DFT results

Within PBEsol, the cobalt nickel gallium germanide CoNi₃Ga₄Ge₄ [No. 121] is found to have an enthalpy of formation of -0.27 eV/atom.

the Ag-Zr-Ru-Rh compound AgZrRuRh [No. 216] was studied in PBEsol, where its enthalpy of formation equals -0.14 eV/atom.

Within PBEsol, the cesium potassium copper arsenide Cs₂KCu₃As₂ [No. 166] is found to have an enthalpy of formation of -0.21 eV/atom.

Within r2SCAN, AgAsO₄Sr [No. 63] is found to have an enthalpy of formation of -1.81 eV/atom.

Within HSE06, the Cu-Al compound Cu₂Al₃ [No. 164] is found to have an enthalpy of formation of -0.17 eV/atom.

Within PET-OMAD-S (machine-learned potential), the indium aluminum antimonide In₂AlSb₃ [No. 156] is found to have an enthalpy of formation of -0.08 eV/atom.

Within MACE-MPA-0+D3(BJ) (machine-learned potential), Al₂BaSe₂Te₂ [No. 30] is found to have an enthalpy of formation of -1.07 eV/atom.

the Mo-Ir compound MoIr [No. 123] was studied in PBEsol, where its enthalpy of formation equals -0.31 eV/atom.

Within PBEsol, the magnesium cadmium zinc selenide Mg₂CdZnSe₄ [No. 156] is found to have an enthalpy of formation of -0.90 eV/atom.

the Ta-Ti-W compound TaTiW₂ [No. 225] was studied in PBEsol, where its enthalpy of formation equals -0.02 eV/atom.

Within optB86b-vdW, Ru2RhCo [P2/m] is found to have an enthalpy of formation of 0.13 eV/atom.

Within PBEsol, AsC₂InMo₄ [No. 187] is found to have an enthalpy of formation of -0.12 eV/atom.

Within BEEF-vdW, the Co-Ga-Al compound CoGa₂Al₆ [No. 189] is found to have an enthalpy of formation of -0.14 eV/atom.

Within r2SCAN+rVV10, the Ti-Co-Ni compound TiCo₂Ni [No. 123] (remark: doubtful) is found to have an enthalpy of formation of -0.29 eV/atom.

Within LDA, S₂Se₂SnTa [No. 156] (remark: doubtful: it includes the strain energy of another functional's geometry) is found to have an enthalpy of formation of -0.54 eV/atom.

the magnesium silver titanium selenide MgAg₂TiSe₄ [No. 82] was studied in LDA (remark: doubtful: it includes the strain energy of another functional's geometry), where its enthalpy of formation equals -0.64 eV/atom.

the lutetium tantalum niobium selenide Lu₂TaNbSe₈ [No. 3] was studied in BEEF-vdW, where its enthalpy of formation equals -1.00 eV/atom.

the barium gallium arsenide BaGa₂As₂ [No. 166] was studied in r2SCAN+D4 (remark: doubtful: it includes the strain energy of another functional's geometry), where its enthalpy of formation equals -0.75 eV/atom.

Within SCAN, AlIn₃N₂PSb [No. 8] (remark: doubtful: it includes the strain energy of another functional's geometry) is found to have an enthalpy of formation of -0.08 eV/atom.

the W-Ir-Pt compound W₂IrPt [No. 65] was studied in LDA, where its enthalpy of formation equals -0.27 eV/atom.

Within optB88-vdW, the rhodium palladium antimonide Rh₂PdSb [No. 139] (remark: doubtful: it includes the strain energy of another functional's geometry) is found to have an enthalpy of formation of -0.14 eV/atom.

the cesium strontium magnesium sulfide Cs₂SrMg₂S₄ [No. 12] was studied in SevenNet-l3i5 (machine-learned potential), where its enthalpy of formation equals -1.52 eV/atom.

Within LDA, BaC₄N₄PbS₄ [No. 5] (remark: doubtful: it includes the strain energy of another functional's geometry) is found to have an enthalpy of formation of -0.19 eV/atom.

Within PET-OMat-S (machine-learned potential), MoCr8 [I4/mmm] is found to have an enthalpy of formation of 0.04 eV/atom.